First-principles data

BaMgIn₂ (R3̄m) was studied in r2SCAN, where its CIE 1976 lightness equals 77, its CIELAB a* equals 4, its b* equals -7 and its CIELAB chroma C* equals 8.

Nb₁₂WSn₃ (Pmmm) was studied in r2SCAN, where its CIE 1976 lightness equals 81, its CIELAB a* equals 2, its b* equals 4 and its CIELAB chroma C* equals 4.

Zr₄TiRu₅ (P4/mmm) was studied in r2SCAN, where its CIE 1976 lightness equals 78, its CIELAB a* equals 1, its b* equals 0.00 and its CIELAB chroma C* equals 1.

MgIr2 (P63/mmc) was studied in r2SCAN, where its CIE 1976 lightness equals 84, its CIELAB a* equals -3, its b* equals 0.00 and its CIELAB chroma C* equals 3.

Y₃Mg₃Ir₂Ag (P6̄2m) was studied in r2SCAN, where its CIE 1976 lightness equals 81, its CIELAB a* equals -2, its b* equals 0.00 and its CIELAB chroma C* equals 2.

Within r2SCAN, Ni5RhZn4 (P4/mmm) is found to have a CIE 1976 lightness of 84, a CIELAB a* of 0.00, a b* of 10 and a CIELAB chroma C* of 10.

Within r2SCAN, CaPdGa2Al4 (P4/mmm) is found to have a CIE 1976 lightness of 74, a CIELAB a* of 3, a b* of -8 and a CIELAB chroma C* of 8.

La2AuTe (Cmcm) was studied in r2SCAN+rVV10, where its CIE 1976 lightness equals 62, its CIELAB a* equals 8, its b* equals 13 and its CIELAB chroma C* equals 15.